Calculated properties

According to DFT-LDA, a bilayer of GaSe-type Ga2SSe (S-Ga-Ga-Se from the bottom) in AbbA CaaC stacking (sites lettered from the bottom, anions in capitals) (remark: not checked against measurements) has an energy relative to AbbA BccB stacking of 3.72 meV per unit cell, an interlayer spacing between the facing atomic planes of 3.080 Å, an electrostatic potential step (vacuum above minus below) of 433.8 mV, an interlayer shear mode of rigid layers of 14.5 cm-1 and an interlayer breathing mode of rigid layers of 26.8 cm-1.
At the rev-vdW-DF2 level, a bilayer of GaSe-type GaInS2 (S-In-Ga-S from the bottom) on GaSe midway between AbbA BccB and AbbA CaaC stacking (sites lettered from the bottom, anions in capitals, strained to a common lattice) (remark: not checked against measurements; sensitive to the choice of valence shells) shows an energy relative to AbbA BccB stacking of 13.88 meV per unit cell and an interlayer spacing between the facing atomic planes of 3.215 Å.
At the DFT-LDA level, a parallel bilayer of GaS in AbbA AbbA stacking (at -4% biaxial strain, sites lettered from the bottom, anions in capitals) (remark: not checked against measurements) shows an energy relative to AbbA BccB stacking of 41.93 meV per unit cell and an interlayer spacing between the facing atomic planes of 3.695 Å.